Simulation summary

The reaction [C6H5O]* + MoO2Cl2 → Cl* + [C6H5O]MoO2Cl at a full inhibitor layer of phenol (bound by phenol → C6H5O* + H*; 1.7 per nm²), less one molecule per cell, on amorphous Si3N4 with 4.3 NH2 and 4.3 NH per nm² (1.16 nm² cell) was studied in r2SCAN+rVV10 (remark: one patch of a glass that a learned potential made; the slab has a lower form), where its reacting Mo-O distance at the transition state equals 2.07 Å, its reacting Cl-Si distance at the transition state equals 2.27 Å, its reacting Mo-Cl distance at the transition state equals 3.19 Å and its reacting O-Si distance at the transition state equals 2.15 Å.